Calculations on Zr(CH3O)(MeCp)2(CH3) adsorbed on Al-terminated D023-ZrAl3(110) with rev-vdW-DF2 yield a nearest surface Al distance from adsorbate O of 1.93 Å, a largest Zr-C bond length inside the adsorbate of 2.61 Å, a longest intra-adsorbate C-C bond length of 1.50 Å, a zirconium–oxygen bond length in the adsorbate of 2.16 Å and a carbon–oxygen bond length in the adsorbate of 1.44 Å.

With r2SCAN+rVV10, we obtain for W(CO)6 on amorphous Al2O3 with fluorine at 7.2 per nm² (adsorbed as the whole molecule, 0.90 per square nanometre) (remark: one small patch, and a learned potential made the glass; the surface is metastable, as it has a lower form) a minimum O-Al distance between adsorbate O and surface Al of 2.05 Å, a largest change in d(W–C) from the free to the adsorbed molecule of -0.062 Å and a largest change in d(C–O) from the free to the adsorbed molecule of 0.028 Å.